DFT results

[r2SCAN+rVV10] Mo(110) (clean surface), reaction [C4H9S]* + InMe3 → Me* + [C4H9S]InMe2* (InMe3 = trimethylindium) at a full inhibitor layer of butanethiol (bound by BuSH → C4H9S* + ½ H2; 5.9 per nm²), less one molecule per cell,, slab cell with a surface area of 1.54 nm² (remark: not checked against measurements; other bonds change too; the separated products may be too high): ΔE, separated reactants → separated products = 1.74 eV
[r2SCAN+rVV10//rev-vdW-DF2] the reaction CH2C(CH2)CH2O* → tmm* + O* on Ru(10-11), tmm: trimethylenemethane (remark: not checked against measurements): reaction energy with each species adsorbed separately = -1.10 eV
[r2SCAN+rVV10//rev-vdW-DF2] *CF3C(O)CC(CF3)O → *CF2C(O)CC(CF3)O + *F over Ir(211) (remark: not checked against measurements): reaction energy with each species adsorbed separately = -0.38 eV
[rev-vdW-DF2] *SiIN(C(CH3)(NCH3))(CH3) → *Me-amd + *SiI on NiSi(111) (Ni/Si-term.), Me-amd: N,N'-dimethylacetamidinate (remark: not checked against measurements): reaction energy with each species adsorbed separately = -0.85 eV
[rev-vdW-DF2] surface reaction CHCHCHCCHC* + O* ⟶ CCHCHCCHC* + OH* on the Rh(111) slab (remark: not checked against measurements): reaction energy with each species adsorbed separately = 0.02 eV
[HSE06-D3(BJ)//r2SCAN+rVV10] a-SiO2 with a surface OH coverage of 4.1 per nm², reaction O-H* + BCl3 → O-BCl2* + HCl, slab cell with a surface area of 1.45 nm² (remark: not checked against measurements; one patch of a glass that a learned potential made; the slab has a lower form): reaction energy to the adsorbed products, relative to the separated reactants = -0.83 eV, ΔE, separated reactants → separated products = -0.47 eV, desorption energy of the gaseous by-product = 0.36 eV
[RPBE//rev-vdW-DF2] reaction AlH2(Me-amd)* → AlH(Me-amd)* + H* on Al/Rh-terminated RhAl(110), Me-amd: N,N'-dimethylacetamidinate (remark: this method puts whole depositions too far uphill): reaction energy with each species adsorbed separately = -0.03 eV